Computed values

rev-vdW-DF2//r²SCAN+rVV10 gives the reaction O-H* + Hf(MeCp)2Me2 → O-Hf(MeCp)2Me* + CH4 (Hf(MeCp)2Me2 = dimethylbis(methylcyclopentadienyl)hafnium) at a full inhibitor layer of acetylacetone (enol) (bound by Hacac + OH* → C5H7O2* + H2O; 3.3 per nm²), less one molecule per cell, on amorphous HfO₂ with 6.7 OH per 100 Å² of surface (lateral cell area: 1.19 nm²) (remark: not checked against measurements; a surface atom is drawn up, over an unknown barrier; one patch of a glass that a learned potential made) a final-state energy with products adsorbed, relative to reactants at infinite separation of -0.98 eV and an energy of the separated products relative to the separated reactants of -0.92 eV.